DFT results

tetragonal La8RhGe5 (space group I-4, tetragonal) by PBEsol => average DOS within approximately ±0.4 eV of the Fermi level 0.698 states/eV per atom
monoclinic PbGe2Br6 (space group C2/m, monoclinic) by rVV10 => enthalpy of formation -0.97 eV/atom
hexagonal YIr6Ge3Si (space group P-6m2, hexagonal), neutral V_Ge defect, 33 atoms per supercell by HSE06 => average DOS within approximately ±0.4 eV of the Fermi level 0.329 states/eV per atom
Heusler TaNi2Ga (110), thickness t = 10.4 Å by LDA => average DOS within approximately ±0.2 eV of the Fermi level 0.698 states/eV per atom
monoclinic CoPd3Ni4 (space group C2/m, monoclinic), Fe_Co defect, sublattice concentration 1/4 by PBEsol => substitution energy -0.41 eV
monoclinic CoRuNi4Cu6 (space group Cm, monoclinic) by HSE06 (remark: doubtful: it includes the strain energy of another functional's geometry) => enthalpy of formation 0.06 eV/atom
CaPd2SiP (space group I4mm), neutral Si vacancy, 25-atom cell by TM => average DOS within approximately ±0.4 eV of the Fermi level 0.441 states/eV per atom
GeBi4STe6 (space group P-3m1), Sn substituting for Bi (next to 6 Te), 1 in 12 by HSE06 (remark: doubtful: it includes the strain energy of another functional's geometry) => substitution energy 0.35 eV
trigonal ZrMoSeTe3 (space group P3m1, trigonal), I_Te defect (site 3 of 3), sublattice concentration 1/12 by r2SCAN+rVV10 => lattice constant a 3.669 Å, length of lattice vector c 13.92 Å, average distance from the dopant site to its 3 nearest neighbors 2.962 Å, volume change per atom 0.210 %
tetragonal Ta3Ni2 (space group I4/mmm, tetragonal) by r2SCAN => V/N 15.1 A^3/atom
BaAgZn2 (space group R3m), (11-20) surface, 11.2 Å film by MGGAC => average DOS within approximately ±0.2 eV of the Fermi level 0.670 states/eV per atom
ZrCuSn (space group P-6m2), (11-20) surface, 8.8 Å film by PBEsol => surface energy per unit area 1.60 J m⁻²
ScHfPt4In2 (space group P-6m2) by r2SCAN => lattice constant a 4.471 Å, length of lattice vector c 8.591 Å
rhombohedral YAgOSe (11-20) (space group R-3m, rhombohedral), thickness t = 3.9 Å by LDA => electron affinity (EA) 4.07 eV
tetragonal ScV4Al8 (space group I4/mmm, tetragonal) by HSE06 => average DOS within approximately ±0.4 eV of the Fermi level 0.362 states/eV per atom
monoclinic Ca2Pd2Ga (010) (space group C2/c, monoclinic), thickness t = 8.5 Å by HSE06 => average DOS within approximately ±0.2 eV of the Fermi level 0.398 states/eV per atom